Calculated properties

We ran DD-PBE0 on HSE06 geometries on the (La(Zr) + Si(Zr)) complex in m-ZrO2 (charge 0, spin 1/2, about C1 symmetry, nucleus: La with 8 O at 2.22 to 2.94 Å, part of the defect, 4.59 Å from the atom with the most spin) (remark: a lower, rearranged state exists) and found that its net spin on the atom (in its Voronoi cell) is 0.008 electrons.
We ran PBEsol on HSE06 geometries on the point defect Ag(Sn) in rutile SnO2 (charge -1, spin 1, about D2h symmetry, nucleus: Ag with 6 O at 2.12 to 2.14 Å, part of the defect and with the most spin) and found that its net spin on the atom (in its Voronoi cell) is 0.776 electrons.
When the (Au(Si) + Fe(i)) complex in diamond cubic Si (charge -1, spin 2, about Cs symmetry, nucleus: Si with 3 Si at 2.34 to 2.39 Å, 1 Au at 2.44 Å and 1 Fe at 2.63 Å, 2.63 Å from the atom with the most spin, mean of 2 alike) is calculated with PBEsol on HSE06 geometries (remark: the ground state is unsure; another electronic state than HSE06's; not a gapped ground state in this method), the net spin on the atom (in its Voronoi cell) is 0.127 electrons.
When the (Si(Hf) + v(O)) complex in o-HfO2 (Pca2_1) (charge -1, spin 1/2, on the O site with 3 Hf at a mean 2.10 Å, about C1 symmetry, nucleus: Hf with 7 O at 2.07 to 2.26 Å, 3.15 Å from the atom with the most spin) is calculated with PBEsol on HSE06 geometries (remark: the electron may be partly the host's own), the net spin on the atom (in its Voronoi cell) is 0.059 electrons.